Simulation summary

Compound	Symmetry	System	Functional	Remark	Volume [Å³ per atom]
Si₄Ge₃Sn	Pmm2	-	DFT-PBEsol	-	22.7
MoW2Se3Te3	P3m1	at 1 GPa	r2SCAN+rVV10	-	22.7
Ti3PtB4	Pmmm	-	PET-OMat-S (machine-learned potential)	-	10.3
V-Mn compound VMn₂	Fd3̄m	-	WC	-	11.5
Zr-Ir-Al compound ZrIr₆Al	P4/mmm	-	DFT-PBEsol	-	14.6
V-Zn-Ga compound VZnGa	P6₃/mmc	at a pressure of 6 GPa	DFT-PBEsol	-	13.3
Ta-Ni-Ga compound TaNiGa	F4̄3m	-	DFT (r2SCAN)	-	15.4
Hf2MoMn3	R-3m	-	DFT (r2SCAN)	doubtful	15.6
Sn₅Se₆ (tin selenide)	C2/m	-	MACE-MPA-0 (machine-learned potential)	-	28.1
Mg-Sc-Fe compound MgSc₂Fe	P4/mmm	(001) plane strained biaxially by -1%	TM	-	18.8
Ag₃Au₃O₄ (silver gold oxide)	R3̄m	under uniaxial strain of +1.2% in the [0001] direction	MACE-MPA-0 (machine-learned potential)	-	17.6
CdHg₃MgTe₅ (cadmium mercury magnesium telluride)	R3m	-	DFT-PBEsol	-	34.3